Simulation summary

## niobium monosulfide [P-3m1, trigonal], boron atom occupying a sulfur lattice site, 1 in 18
r2SCAN+rVV10 results
density of states within about 0.4 eV of the Fermi level: 0.578 states/eV per atom

## HfTaNb6 [Amm2, orthorhombic], manganese atom occupying a tantalum lattice site, 16.7% Mn
WC results
density of states within about 0.4 eV of the Fermi level: 1.358 states/eV per atom

## TaNb7AsP7 [P2, monoclinic], neutral arsenic antisite on the phosphorus site (site 3 of 5), 32-atom cell
HSE03 results
density of states within about 0.4 eV of the Fermi level: 0.172 states/eV per atom

## Nb2WSi6 [C222, orthorhombic]
MS1 results
density of states within about 0.4 eV of the Fermi level: 0.295 states/eV per atom